{"formula": "wurtzite AlN with Zn on 8.33% of the cation sites and Hf on 8.33% of the cation sites", "case": "(0001) film at 0% biaxial strain, one quasi-random Al40Zn4Hf4N48 cell, single domain", "xc": "DFT (LDA)", "remark": "not checked against measurements", "C11 [GPa]": 355, "C12 [GPa]": 148, "C13 [GPa]": 123, "C33 [GPa]": 311, "C44 [GPa]": 101}
{"formula": "wurtzite AlN with 8.33% B on the cation sublattice, the B atoms filling neighboring basal planes in turn", "case": "Al44B4N48 periodic cell, no epitaxial constraint, relaxed lattice, free of domain walls", "xc": "DFT (LDA)", "remark": "not checked against measurements", "C11 [GPa]": 394, "C12 [GPa]": 141, "C13 [GPa]": 117, "C33 [GPa]": 385, "C44 [GPa]": 119}
{"formula": "Pca2₁ Hf0.5Zr0.5O2 with 6.25% Ce on the cation sites", "case": "ε_biax = +3%, (001) film, one Hf15Zr15Ce2O64 SQS, monodomain, axes: 1 long, 3 along P (P = 0 in fluorite)", "xc": "DFT (PBEsol)", "remark": "not checked against measurements", "C11 [GPa]": 142, "C22 [GPa]": 325, "C33 [GPa]": 315, "C23 [GPa]": 97, "C13 [GPa]": 43, "C12 [GPa]": 27}
{"formula": "polar Pca2₁ phase of Hf0.5Zr0.5O2 with 12.5 cat.% Sc and compensating vacancies on 3.12% of O sites", "case": "ε_biax = -2%, (001) film, one Hf14Zr14Sc4O62 SQS, monodomain, axes: 1 long, 3 along P (P = 0 in fluorite)", "xc": "DFT (r2SCAN)", "remark": "not checked against measurements; the polar phase is strongly distorted", "C11 [GPa]": 352, "C22 [GPa]": 426, "C33 [GPa]": 428, "C23 [GPa]": 158, "C13 [GPa]": 95, "C12 [GPa]": 187}
{"formula": "wurtzite AlN alloyed with Sc at 41.7% of the cation sites", "case": "(0001)-oriented film at -3% biaxial strain, single Al28Sc20N48 special quasirandom structure, monodomain", "xc": "DFT (PBEsol)", "remark": "not checked against measurements", "C11 [GPa]": 300, "C12 [GPa]": 159, "C13 [GPa]": 139, "C33 [GPa]": 233, "C44 [GPa]": 73}
{"formula": "Ge-doped wurtzite Al0.67Sc0.33N with Ge on 12.5% of cation sites and charge-compensating vacancies on 4.17% of cation sites", "case": "zero pressure, one Al24Sc16Ge6N48 SQS, single-domain state", "xc": "DFT (r2SCAN)", "remark": "not checked against measurements", "C11 [GPa]": 275, "C12 [GPa]": 131, "C13 [GPa]": 108, "C33 [GPa]": 210, "C44 [GPa]": 90}
{"formula": "wurtzite ZnO alloyed with Ca at 41.7% of the cation sites", "case": "zero pressure, one Zn28Ca20O48 SQS, single-domain state", "xc": "DFT (r2SCAN)", "remark": "not checked against measurements", "C11 [GPa]": 153, "C12 [GPa]": 106, "C13 [GPa]": 93, "C33 [GPa]": 92, "C44 [GPa]": 38}
{"formula": "layer-ordered wurtzite AlN with Y on 16.7% of cation sites, all in every second (0001) cation layer", "case": "Al40Y8N48 periodic cell, no epitaxial constraint, relaxed lattice, free of domain walls", "xc": "r2SCAN+rVV10", "remark": "not checked against measurements", "C11 [GPa]": 314, "C12 [GPa]": 134, "C13 [GPa]": 117, "C33 [GPa]": 302, "C44 [GPa]": 88}
{"formula": "wurtzite AlN co-doped with Ca (16.7% of cation sites) and Sn (16.7% of cation sites)", "case": "zero pressure, one Al32Ca8Sn8N48 SQS, single-domain state", "xc": "r2SCAN+rVV10", "remark": "not checked against measurements", "C11 [GPa]": 283, "C12 [GPa]": 121, "C13 [GPa]": 103, "C33 [GPa]": 266, "C44 [GPa]": 80}
{"formula": "w-AlN with 25% B on the cation sublattice, ordered as complete columns parallel to c", "case": "Al36B12N48 periodic cell, no epitaxial constraint, relaxed lattice, free of domain walls", "xc": "DFT (r2SCAN)", "remark": "not checked against measurements", "C11 [GPa]": 455, "C12 [GPa]": 152, "C13 [GPa]": 127, "C33 [GPa]": 380, "C44 [GPa]": 147}
{"formula": "wurtzite AlN alloyed with Lu at 8.33% of the cation sites", "case": "(0001)-oriented film at -3% biaxial strain, single Al44Lu4N48 special quasirandom structure, monodomain", "xc": "DFT (r2SCAN)", "remark": "not checked against measurements", "C11 [GPa]": 414, "C12 [GPa]": 177, "C13 [GPa]": 123, "C33 [GPa]": 408, "C44 [GPa]": 97}
{"formula": "wurtzite ZnO with uncompensated vacancies on 6.25% of the O sites", "case": "stress-free, Zn48O45 cell, single domain", "xc": "r2SCAN+rVV10", "remark": "not checked against measurements", "C11 [GPa]": 199, "C12 [GPa]": 117, "C13 [GPa]": 100, "C33 [GPa]": 203, "C44 [GPa]": 39}
{"formula": "wurtzite AlN with carbon and oxygen impurities occupying 2.08% and 2.08% of the anion sublattice, respectively", "case": "Al48CN46O periodic cell, no epitaxial constraint, relaxed lattice, free of domain walls", "xc": "hybrid DFT (HSE06)", "remark": "not checked against measurements", "C11 [GPa]": 404, "C12 [GPa]": 142, "C13 [GPa]": 107, "C33 [GPa]": 358, "C44 [GPa]": 122}
{"formula": "polar Pca2₁ phase of ZrO2 with 6.25 cat.% Ga and compensating vacancies on 1.56% of O sites", "case": "ε_biax = +2%, (111) film, one Zr30Ga2O63 SQS, monodomain, axes: 1 long, 3 along P (P = 0 in fluorite)", "xc": "DFT (r2SCAN)", "remark": "not checked against measurements; the polar phase is strongly distorted", "C11 [GPa]": 213, "C22 [GPa]": 313, "C33 [GPa]": 358, "C23 [GPa]": 97, "C13 [GPa]": 50, "C12 [GPa]": 49}
{"formula": "polar orthorhombic (Pca21) ZrO2 with Nd on 6.25% of the cation sites and compensating vacancies on 1.56% of the O sites", "case": "(001) film at +2% biaxial strain, one quasi-random Zr30Nd2O63 cell, single domain, axis 1 the long one and 3 along the polarization as counted from fluorite", "xc": "DFT (r2SCAN)", "remark": "not checked against measurements", "C11 [GPa]": 184, "C22 [GPa]": 328, "C33 [GPa]": 325, "C23 [GPa]": 100, "C13 [GPa]": 54, "C12 [GPa]": 50}
{"formula": "polar Pca2₁ phase of Hf0.5Zr0.5O2 with 6.25 cat.% Er and compensating vacancies on 1.56% of O sites", "case": "ε_biax = 0%, (111) film, one Hf15Zr15Er2O63 SQS, monodomain, axes: 1 long, 3 along P (P = 0 in fluorite)", "xc": "r2SCAN+rVV10", "remark": "not checked against measurements", "C11 [GPa]": 377, "C22 [GPa]": 388, "C33 [GPa]": 383, "C23 [GPa]": 128, "C13 [GPa]": 117, "C12 [GPa]": 151}